Calculated properties

Calculations on Pd_Ni in cubic Ni6 Sn1 Y12 (Im-3, #204) (1 in 12) with HISS yield an electronic density of states near the Fermi level (within about 0.4 eV) of 0.621 states/eV per atom.
With PBEsol, we obtain for Cl_V (site 3 of 3) in monoclinic S8 V5 (C2/m, #12) (1 in 10) an electronic density of states near the Fermi level (within about 0.4 eV) of 0.616 states/eV per atom, a spin polarisation near the Fermi level of 13.59 %, a total spin magnetic moment of the cell of 5.249 Bohr magnetons and a maximum spin magnetic moment on a single atom of 1.220 Bohr magnetons.
Calculations on Ga_Zn in tetragonal Ca1 Cu2 Zn2 (I4/mmm, #139) (1 in 10) with WC yield an electronic density of states near the Fermi level (within about 0.4 eV) of 0.441 states/eV per atom.
Calculations on neutral v_Zr (14-fold site) in trigonal Bi2 Fe1 Zr6 (P31m, #157) (27-atom cell) with PBEsol yield an electronic density of states near the Fermi level (within about 0.4 eV) of 0.962 states/eV per atom.
Calculations on Pb substituting for Hf (site 2 of 2) in Hf3Ti2N5 (I4/mmm) (1 in 15) with HSEsol yield an electronic density of states near the Fermi level (within about 0.4 eV) of 0.306 states/eV per atom.
With r²SCAN, we obtain for Ag_Ni in triclinic Ni2 Sc1 Zn10 (P-1, #2) (1 in 4) an electronic density of states near the Fermi level (within about 0.4 eV) of 0.403 states/eV per atom.
With PBEsol, we obtain for Mn_Cu (site 1 of 2) in orthorhombic Cu6 Ga6 Zr1 (Immm, #71) (8.33% Mn) an electronic density of states near the Fermi level (within about 0.4 eV) of 0.336 states/eV per atom, a spin polarisation near the Fermi level of -9.36 %, a total spin magnetic moment of the cell of 2.987 Bohr magnetons and a maximum spin magnetic moment on a single atom of 2.680 Bohr magnetons.
With AM05, we obtain for rhombohedral Co1 Cu3 Ni3 (R3m, #160) an electronic density of states near the Fermi level (within about 0.4 eV) of 1.012 states/eV per atom, a spin polarisation near the Fermi level of -55.72 % and a maximum spin magnetic moment on a single atom of 1.629 Bohr magnetons.
With r²SCAN, we obtain for rhombohedral Ag1 Ba1 Ga1 Mg1 (R3m, #160) an electronic density of states near the Fermi level (within about 0.4 eV) of 0.584 states/eV per atom.
Calculations on Li_Cu in hexagonal Cu6 Ta1 Ti2 (P6/mmm, #191) (8.33% Li) with r2SCAN+SOC yield an electronic density of states near the Fermi level (within about 0.4 eV) of 0.533 states/eV per atom.
With optPBE-vdW, we obtain for monoclinic La4 Pt1 Rh1 Te2 (P2/m, #10) an electronic density of states near the Fermi level (within about 0.4 eV) of 0.631 states/eV per atom.
With LDA, we obtain for Pt_Ir in tetragonal Ga4 Ir1 Pd3 Y2 (P-4m2, #115) (1 in 4) an electronic density of states near the Fermi level (within about 0.4 eV) of 0.556 states/eV per atom.
Calculations on TaTi2C3 (P-3m1) with HISS yield an electronic density of states near the Fermi level (within about 0.4 eV) of 0.177 states/eV per atom.
With r²SCAN, we obtain for Pb substituting for Bi in Mg4Ag5Bi (P4/mmm) (1 in 4) (remark: doubtful) an electronic density of states near the Fermi level (within about 0.4 eV) of 0.258 states/eV per atom.
Calculations on Cd_In in trigonal In1 Pt2 S3 (P-3m1, #164) (16.7% Cd) with r²SCAN yield an electronic density of states near the Fermi level (within about 0.4 eV) of 0.272 states/eV per atom.
With r²SCAN, we obtain for P_S (next to 2 Mo and 1 Ta) in a sheet of Mo1 S2 Se2 Ta1 (1 in 12) an electronic density of states near the Fermi level (within about 0.4 eV) of 0.388 states/eV per atom.
With optPBE-vdW, we obtain for Sn5TeSe5 (P-1) an electronic density of states near the Fermi level (within about 0.4 eV) of 0.441 states/eV per atom.
Calculations on Co_Cu (9-fold site) in tetragonal Cu8 Ni4 Sr1 (I4/mmm, #139) (12.5% Co) with PBEsol yield an electronic density of states near the Fermi level (within about 0.4 eV) of 0.810 states/eV per atom, a spin polarisation near the Fermi level of -31.84 %, a total spin magnetic moment of the cell of 1.944 Bohr magnetons and a maximum spin magnetic moment on a single atom of 1.493 Bohr magnetons.
Calculations on WFe3Si2 (P4/mmm) with MS2 yield an electronic density of states near the Fermi level (within about 0.4 eV) of 0.424 states/eV per atom.
With r²SCAN, we obtain for monoclinic Fe8 Pt7 Sb1 (C2/m, #12) (far pair) an electronic density of states near the Fermi level (within about 0.4 eV) of 0.533 states/eV per atom, a spin polarisation near the Fermi level of -54.59 %, a total spin magnetic moment of the cell of 53.7 Bohr magnetons, a maximum spin magnetic moment on a single atom of 3.241 Bohr magnetons and an energy of the pair relative to the two isolated defects of 0.065 eV.
Calculations on neutral Y_Al (next to 10 Al) in triclinic Al11 Ru1 Y1 (P-1, #2) (26-atom cell) with r²SCAN yield an electronic density of states near the Fermi level (within about 0.4 eV) of 0.401 states/eV per atom.
With LDA, we obtain for monoclinic B1 N2 Zr4 (P21/m, #11) an electronic density of states near the Fermi level (within about 0.4 eV) of 0.454 states/eV per atom.
With vdW-DF-cx, we obtain for rhombohedral Ge6 Si1 Sn1 (R3, #146) an electronic density of states near the Fermi level (within about 0.4 eV) of 0.179 states/eV per atom.
Calculations on trigonal B2 Hf1 (P-3m1, #164) with TM yield an electronic density of states near the Fermi level (within about 0.4 eV) of 0.091 states/eV per atom.
Calculations on As substituting for Sn (site 2 of 3) in Ca2RhIr3Sn4 (C222) (1 in 12) with HSE12s yield an electronic density of states near the Fermi level (within about 0.4 eV) of 0.393 states/eV per atom.
With LDA, we obtain for tetragonal Al6 Ni5 Pt1 (P4/mmm, #123) an electronic density of states near the Fermi level (within about 0.4 eV) of 0.411 states/eV per atom.
Calculations on neutral P_Ni in tetragonal Hf1 Ni4 P2 (P42/mnm, #136) (28-atom cell) with r²SCAN yield an electronic density of states near the Fermi level (within about 0.4 eV) of 0.552 states/eV per atom.
With r2SCAN+SOC, we obtain for neutral v_Sc (8-fold site) in tetragonal Cu1 Ir2 Sc3 (P4/mmm, #123) (24-atom cell) an electronic density of states near the Fermi level (within about 0.4 eV) of 0.475 states/eV per atom.
With r2SCAN+SOC, we obtain for Li substituting for Pd in LaRhPdGa2 (I-4m2) (1 in 5) an electronic density of states near the Fermi level (within about 0.4 eV) of 0.625 states/eV per atom.
With r²SCAN, we obtain for vanadium at the manganese position in orthorhombic Co3 Fe1 Mn1 Ni3 (Pmmm, #47) (1 in 4) (remark: doubtful) an electronic density of states near the Fermi level (within about 0.4 eV) of 0.709 states/eV per atom, a spin polarisation near the Fermi level of -53.55 %, a total spin magnetic moment of the cell of 48.97 Bohr magnetons and a maximum spin magnetic moment on a single atom of 3.528 Bohr magnetons.
Calculations on rhombohedral C1 Hf3 N2 Zr1 (R3m, #160) with LDA yield an electronic density of states near the Fermi level (within about 0.4 eV) of 0.486 states/eV per atom.
With r²SCAN, we obtain for neutral v_Pt in tetragonal Ir1 Pt1 (P4/nmm, #129) (32-atom cell) an electronic density of states near the Fermi level (within about 0.4 eV) of 1.087 states/eV per atom.